{"formula": "gas-phase dissociative electron attachment e⁻ + Si(nBu)Cl2 → Si(nBu)Cl⁻ + Cl", "xc": "CCSD(T)//ωB97X-D3(BJ)", "remark": "not checked against measurements", "0 K thermochemical limit for the reaction [eV]": 2.42}
{"formula": "gas-phase dissociative electron attachment e⁻ + ZnMe(CH2tBu) → ZnMe⁻ + CH2tBu", "xc": "PBE0-D3(BJ)//ωB97X-D3(BJ)", "remark": "not checked against measurements", "0 K thermochemical limit for the reaction [eV]": 2.13}
{"formula": "gas-phase dissociative electron attachment e⁻ + AlMe2(OH) → AlMe2⁻ + OH", "xc": "B2GP-PLYP-D3(BJ)//ωB97X-D3(BJ)", "remark": "not checked against measurements", "0 K thermochemical limit for the reaction [eV]": 4.79}
{"formula": "gas-phase ion-pair formation e⁻ + SbH2Et → SbH2⁻ + C2H5⁺ + e⁻", "xc": "B2GP-PLYP-D3(BJ)//ωB97X-D3(BJ)", "remark": "not checked against measurements", "0 K thermochemical limit for the reaction [eV]": 9.06}
{"formula": "gas-phase DEA channel TaO(NH2)2 + e⁻ → TaO(NH2) + NH2⁻", "xc": "PBE0-D3(BJ)//ωB97X-D3(BJ)", "remark": "not checked against measurements", "0 K thermochemical limit for the reaction [eV]": 4.07}
{"formula": "the gas-phase dissociative electron attachment e⁻ + nPrCHO → nPr⁻ + HCO", "case": "parent molecule: butanal", "xc": "PBE0-D3(BJ)//ωB97X-D3(BJ)", "remark": "not checked against measurements", "0 K thermochemical limit for the reaction [eV]": 3.66}
{"formula": "gas-phase dissociative electron attachment e⁻ + SiMe(OMe)3 → SiMe(OMe)2⁻ + OCH3", "xc": "PBE0-D3(BJ)//ωB97X-D3(BJ)", "remark": "not checked against measurements", "0 K thermochemical limit for the reaction [eV]": 3.93}
{"formula": "gas-phase ion-pair production with cation rearrangement (e⁻ + CF3OCH3 → CF3⁻ + OCH3⁺ + e⁻)", "case": "parent molecule: methyl trifluoromethyl ether", "xc": "PBE0-D3(BJ)//ωB97X-D3(BJ)", "remark": "not checked against measurements", "0 K thermochemical limit for the reaction [eV]": 10.08}